Calculated properties

We ran DFT-HSE06 on monoclinic (P21/c) HfO2 with Al on 12.5% and Ge on 6.25% of cation sites and compensating vacancies on 3.12% of O sites (stress-free, one quasi-random Hf26Al4Ge2O62 cell) (remark: not checked against measurements) and found that its shortest edge of the pseudocubic cell is 5.093 Å, its middle edge of the pseudocubic cell is 5.095 Å and its longest edge of the pseudocubic cell is 5.277 Å. When non-polar orthorhombic (Pbcn) HfO2 with Co on 6.25% of the cation sites and compensating vacancies on 3.12% of the O sites (stress-free, one quasi-random Hf30Co2O62 cell) is calculated with DFT-r2SCAN (remark: not checked against measurements), the shortest edge of the pseudocubic cell is 4.897 Å, the middle edge of the pseudocubic cell is 5.227 Å and the longest edge of the pseudocubic cell is 5.733 Å. We ran DFT (LDA) on Hf0.5Zr0.5O2:Mg (3.12 cat%) in the monoclinic P21/c phase with compensating V_O on 1.56% of sites (clamped to the polar phase's (001) plane at +3% biaxial strain, in its own lowest orientation, one quasi-random Zr16Hf15MgO63 cell) (remark: not checked against measurements) and found that its shortest edge of the pseudocubic cell is 5.051 Å, its middle edge of the pseudocubic cell is 5.145 Å and its longest edge of the pseudocubic cell is 5.343 Å. When 6.25 cat.% La + 3.12 cat.% Si co-doped tetragonal ZrO2 (P42/nmc) with compensating O vacancies on 1.56% of O sites (stress-free, one quasi-random Zr29La2SiO63 cell) is calculated with DFT-PBEsol (remark: not checked against measurements), the shortest edge of the pseudocubic cell is 5.107 Å, the middle edge of the pseudocubic cell is 5.107 Å and the longest edge of the pseudocubic cell is 5.174 Å. We ran DFT (LDA) on HfO2:Sc (6.25 cat%) in the monoclinic P21/c phase with compensating V_O on 1.56% of sites (clamped to the polar phase's (001) plane at -3% biaxial strain, in its own lowest orientation, one quasi-random Hf30Sc2O63 cell) (remark: not checked against measurements) and found that its shortest edge of the pseudocubic cell is 4.827 Å, its middle edge of the pseudocubic cell is 5.019 Å and its longest edge of the pseudocubic cell is 5.337 Å. When monoclinic (P21/c) ZrO2 with Al on 12.5% of the cation sites and compensating vacancies on 3.12% of the O sites (stress-free, one quasi-random Zr28Al4O62 cell) is calculated with DFT-HSE06 (remark: not checked against measurements), the shortest edge of the pseudocubic cell is 5.084 Å, the middle edge of the pseudocubic cell is 5.173 Å and the longest edge of the pseudocubic cell is 5.273 Å. We ran r2SCAN+rVV10 on calcium-doped tetragonal HfO2 (space group P42/nmc) with Ca on 3.12% of its cation sites and compensating vacancies on 1.56% of its O sites (clamped to the polar phase's (001) plane at -1% biaxial strain, in its own lowest orientation, one quasi-random Hf31CaO63 cell) (remark: not checked against measurements) and found that its shortest edge of the pseudocubic cell is 4.971 Å, its middle edge of the pseudocubic cell is 5.080 Å and its longest edge of the pseudocubic cell is 5.183 Å. When aluminum-doped tetragonal Hf0.75Zr0.25O2 (space group P42/nmc) with Al on 12.5% of its cation sites and compensating vacancies on 3.12% of its O sites (stress-free, one quasi-random Hf21Zr7Al4O62 cell) is calculated with r2SCAN+rVV10 (remark: not checked against measurements; the tetragonal cell is distorted, and is tetragonal only on average), the shortest edge of the pseudocubic cell is 5.036 Å, the middle edge of the pseudocubic cell is 5.043 Å and the longest edge of the pseudocubic cell is 5.165 Å.